According to r2SCAN, TaPd7 [I4/mmm] has a mean net atomic charge of Ta from Bader analysis of 1.69 e and a mean net atomic charge of Pd from Bader analysis of -0.24 e. According to r²SCAN+rVV10, BiPdCl6 [C2/m] has a mean net atomic charge of Bi from Bader analysis of 1.75 e, a mean net atomic charge of Pd from Bader analysis of 0.92 e and a mean net atomic charge of Cl from Bader analysis of -0.44 e. According to r²SCAN+rVV10, C10H10F3NO7 [P-1] has a mean net atomic charge of C from Bader analysis of 0.98 e, a mean net atomic charge of H from Bader analysis of 0.19 e, a mean net atomic charge of O from Bader analysis of -1.21 e, a mean net atomic charge of N from Bader analysis of -1.28 e and a mean net atomic charge of F from Bader analysis of -0.67 e. At the r2SCAN level, Cu3Ag2Au4 [C2/m] shows a mean net atomic charge of Cu from Bader analysis of 0.32 e, a mean net atomic charge of Ag from Bader analysis of 0.16 e and a mean net atomic charge of Au from Bader analysis of -0.32 e.